Simulation summary

α-quartz SiO2(0001) with 9.7 geminal silanols per nm², band of the Si-O stretch of O bonded to Hf and Si (mixed with the Hf-O stretch of O bonded to Hf and Si; one mode per cell) at the reacting site after the step O-H* + HfCl4 → O-HfCl3* + HCl, 1.4 nm² cell
functional: DFT (PBEsol)
remark: not checked against measurements; the product may have lower forms
per-cell infrared absorption intensity for light polarized normal to the surface: 200 km/mol